First-principles data

wurtzite GaN, interstitial tungsten (Wᵢ), charge +2, spin 1, about Cs symmetry, nucleus: Ga with 4 N at 1.89 to 2.05 Å and 1 Ga at 2.62 Å, 3.25 Å from the atom with the most spin, mean of 2 alike by r2SCAN on HSE06 geometries -> e²qQ/h for ⁶⁹Ga -28.0 MHz, net unpaired spin inside the atomic Voronoi polyhedron 0.007 electrons
beta-Ga₂O₃, complex of zinc at the gallium position and tin at the gallium position (Zn_Ga–Sn_Ga), charge +1, spin 1/2, on the Ga site with 4 O at a mean 1.84 Å and the Ga site with 6 O at a mean 2.00 Å, about Cs symmetry, nucleus: Ga with 6 O at 1.92 to 2.08 Å, 2.05 Å from the atom with the most spin, mean of 2 alike by r2SCAN on HSE06 geometries -> e²qQ/h for ⁶⁹Ga 12.4 MHz, net unpaired spin inside the atomic Voronoi polyhedron -0.007 electrons